Computed values

formula & space group & case & method & remark & isotropic ²⁷Al HFCC [MHz] & b(²⁷Al) = (A$_{∥}$ − A$_{iso}$)/2 [MHz] \\
\hline
aluminum nitride & - & Hf incorporated on the Al sublattice (HfAl), charge -1, spin 1, about Cs symmetry, nucleus: Al with 4 N at 1.84 to 1.91 Å, 5.25 Å from the atom with the most spin & DD-PBE0 on HSE06 geometries & the ground state is unsure; the isotropic part lacks core polarization & 33.0 & 1.48 \\
α-Al2O3 & R-3c & Zn on Al's site next to a vacancy of Al, charge -2, spin 1, about C1 symmetry, nucleus: Al with 6 O at 1.83 to 1.96 Å, 4.66 Å from the atom with the most spin & HSE06 & the isotropic part lacks core polarization & -10.2 & 0.66 \\